DFT results

A P_Al center in zinc-blende AlP (F-43m, no. 216) was studied in r2SCAN with HSE06 band edges, where its unpaired electrons (charge +2) equals 0.00, its unpaired electrons (charge +1) equals 1, its unpaired electrons (charge 0) equals 0.00 and its unpaired electrons (charge -1) equals 1.
The (100) surface of BaTb2S4 (Pnma) (ending in Ba over S) was studied in r2SCAN+rVV10 (remark: 4f levels left out), where its tensile surface stress averaged over directions equals -0.1 N/m.
A Nb_Sn-Zn_Sn pair in cassiterite (SnO2) was studied in PBE0, where its transition level above valence band (+1/0) equals 0.81 eV and its transition level above valence band (0/-1) equals 1.28 eV.
Within r2SCAN with HSE06 band edges, a N_S center in Ca(SCN)2 (C2/c, no. 15) is found to have a transition level above valence band (+1/0) of 0.51 eV, a transition level below conduction band (+1/0) of 4.08 eV, a transition level above valence band (0/-1) of 1.40 eV and a transition level below conduction band (0/-1) of 3.19 eV.